Computed values

1,2,4-triazole adsorbed on amorphous SiO2 with 4.1 OH per nm² (1.45 nm² cell) was studied in r2SCAN+rVV10 (remark: not checked against measurements; one patch of a glass that a learned potential made; the slab has a lower form), where its molecular adsorption energy (negative if bound) equals -1.26 eV.